DFT results

Crystal, System, Method, Remark, Result
bare Cu2O(111) surface, "ordered monolayer of the thiol C4H10S (R-SH → RS* + H*, R = butyl, H* on a surface anion)", r²SCAN+rVV10 on rev-vdW-DF2 geometries, "not checked against measurements; a non-stoichiometric surface may be more stable; a small difference, which magnifies errors; at one density or more, the molecules pull a cation off the surface, and may etch it; at one density or more, includes a rearrangement of the surface", differential reaction energy per molecule from 3.23 to 4.84 molecules/nm² (negative = favorable) -1.9 eV
unmodified copper (100), "ordered monolayer of the carboxylic acid C5H10O2 (R-COOH → RCOO* + ½ H2, R = butyl)", optB88-vdW on rev-vdW-DF2 geometries, "not checked against measurements; a small difference, which magnifies errors", differential reaction energy per molecule from 3.94 to 4.51 molecules/nm² (negative = favorable) -1.5 eV; differential reaction energy per molecule from 4.51 to 5.26 molecules/nm² (negative = favorable) -1.6 eV
bare W(110) slab, "inhibitor layer of trimethoxy(phenyl)silane (bound by SiPh(OMe)3 → SiC9H13O3* + ½ H2), slab cell with a surface area of 1.48 nm²", RPBE//r²SCAN+rVV10, r2SCAN+rVV10 missed its lab check on layers' densities and losses; a molecule has in effect broken, incremental reaction energy per molecule from 0.7 to 1.3 molecules per nm² 0.85 eV; incremental reaction energy per molecule from 1.3 to 2 molecules per nm² 1.43 eV
amorphous MoO3 with 4.1 OH per nm² (a model of molybdenum's native oxide), "inhibitor layer of 3-hexyne (bound by hexyne + H* → C6H11*), 1.46 nm² cell", rev-vdW-DF2//r²SCAN+rVV10, r2SCAN+rVV10 missed its lab check on layers' densities and losses; one patch of a glass that a learned potential made, incremental reaction energy per molecule from 0 to 0.7 molecules per nm² -1.86 eV; incremental reaction energy per molecule from 0.7 to 1.4 molecules per nm² -1.57 eV; incremental reaction energy per molecule from 1.4 to 2 molecules per nm² -1.63 eV; incremental reaction energy per molecule from 2 to 2.7 molecules per nm² -1.53 eV; incremental reaction energy per molecule from 2.7 to 3.4 molecules per nm² -0.74 eV
bare monoclinic WO3(001), "ordered monolayer of the amine C10H6F17N (R-NH2 → RNH2*, R = 1H,1H,2H,2H-perfluorodecyl)", optB88-vdW on rev-vdW-DF2 geometries, "not checked against measurements; a small difference, which magnifies errors", differential reaction energy per molecule from 1.84 to 3.69 molecules/nm² (negative = favorable) -2.7 eV
amorphous Al2O3 with 7.2×10¹⁴ OH/cm², "inhibitor layer of ethanol (bound by EtOH + OH* → C2H5O* + H2O), slab cell with a surface area of 1.11 nm²", optB88-vdW//r²SCAN+rVV10, r2SCAN+rVV10 missed its lab check on layers' densities and losses; one patch of a glass that a learned potential made; the slab has a lower form, incremental reaction energy per molecule from 5.4 to 6.3 molecules per nm² 0.33 eV
α-quartz SiO2(0001) surface with a geminal silanol density of 9.7 nm⁻², "ordered monolayer of the aminosilane C15H35NOSi (O-H* + R-SiMe2(NMe2) → O-SiMe2R* + HNMe2, R = 11-hydroxyundecyl)", rev-vdW-DF2, "not checked against measurements; a small difference, which magnifies errors", differential reaction energy per molecule from 1.95 to 2.44 molecules/nm² (negative = favorable) -1.2 eV; differential reaction energy per molecule from 2.44 to 3.25 molecules/nm² (negative = favorable) -0.4 eV
bare Mo(110) slab, "inhibitor layer of methanesulfonic acid (bound by MeSO3H → CH3SO3* + ½ H2), slab cell with a surface area of 1.54 nm²", r²SCAN+rVV10, this method missed its lab check on layers' densities and losses, incremental reaction energy per molecule from 3.9 to 4.6 molecules per nm² -2.50 eV; incremental reaction energy per molecule from 4.6 to 5.2 molecules per nm² -2.14 eV; incremental reaction energy per molecule from 5.2 to 5.9 molecules per nm² -1.34 eV; incremental reaction energy per molecule from 5.9 to 6.5 molecules per nm² 0.97 eV
bare (-111) surface of the monoclinic polymorph of HfO2, "ordered monolayer of the amine C12H27N (R-NH2 → RNH2*, R = dodecyl)", optB88-vdW on rev-vdW-DF2 geometries, "not checked against measurements; a small difference, which magnifies errors", differential reaction energy per molecule from 2.29 to 4.58 molecules/nm² (negative = favorable) -2.0 eV
bare Ru(0001) slab, "inhibitor layer of pivalic acid (bound by tBuCOOH → C5H9O2* + ½ H2), slab cell with a surface area of 1.57 nm²", r²SCAN+rVV10, this method missed its lab check on layers' densities and losses, incremental reaction energy per molecule from 0 to 0.6 molecules per nm² -1.71 eV; incremental reaction energy per molecule from 0.6 to 1.3 molecules per nm² -1.77 eV; incremental reaction energy per molecule from 1.3 to 1.9 molecules per nm² -1.74 eV; incremental reaction energy per molecule from 1.9 to 2.5 molecules per nm² -1.71 eV; incremental reaction energy per molecule from 2.5 to 3.2 molecules per nm² -1.66 eV; incremental reaction energy per molecule from 3.2 to 3.8 molecules per nm² -1.01 eV
bare (101) surface of anatase TiO2, "ordered monolayer of the carboxylic acid C9H18O2 (R-COOH → RCOO* + H*, R = octyl, H* on a surface anion)", rev-vdW-DF2, "not checked against measurements; a small difference, which magnifies errors; at one density or more, protons moved, so the layer isn't quite the equation's product", differential reaction energy per molecule from 2.58 to 3.45 molecules/nm² (negative = favorable) -1.8 eV; differential reaction energy per molecule from 3.45 to 5.17 molecules/nm² (negative = favorable) -1.7 eV
"4H-SiC(0001), with one OH on each top Si atom", "ordered monolayer of the silanetriol C18H40O3Si (O-H* + R-Si(OH)3 → O-Si(OH)2R* + H2O, R = octadecyl)", optB88-vdW on rev-vdW-DF2 geometries, "not checked against measurements; on the hexagonally stacked one of this polytype's two terraces; the silanes aren't cross-linked; a small difference, which magnifies errors", differential reaction energy per molecule from 4.07 to 4.88 molecules/nm² (negative = favorable) 1.6 eV